With OFR2, we obtain for tetragonal Cs2SnCl4I2 (I4/mmm) a hole effective mass mh* harmonically averaged over directions of 1.109 m0 and a median photon energy hν for optical transitions of 7.558 eV.
With rev-vdW-DF2, we obtain for rhombohedral Sb3InTe6 (R-3m) (R-3m order with 0% unlike pairs) a near-Fermi-level density of states (DOS, window half-width ≈ 0.4 eV) of 0.260 states/eV per atom and an E − E(R3m ordering) of -1.755 meV per atom.
With r2SCAN meta-GGA, we obtain for orthorhombic RuPd3Ir2Si3 (Amm2) a mean atomic volume of 14.1 A^3/atom.
With DFT (PBEsol), we obtain for MnPtPd2 (P4/mmm) a theoretical density of 13.44 g/cm3, an average nearest-neighbour interatomic distance of 2.718 Å, a lattice parameter a of 3.843 Å, a unit-cell parameter c of 3.871 Å and an average distance from the Pd site to its 12 nearest neighbors of 2.724 Å.
Calculations on Na2InGaTe4 (Amm2) with r2SCAN meta-GGA yield a theoretical direct gap Eg,dir of 0.741 eV.
Calculations on monoclinic Rb3SiTe3 (C2/m) with HLE17 yield a conduction-band effective mass of 0.69 m0.
Calculations on tetragonal Na2AlH5 (P4/mmm) with r2SCAN+rVV10 yield a theoretical direct gap Eg,dir of 2.664 eV.
Calculations on cubic Ba2CrNbO6 (Fm-3m) with DFT (PBEsol) (remark: not the ground state; doubtful) yield a hole effective mass mh* harmonically averaged over directions of 2.767 m0.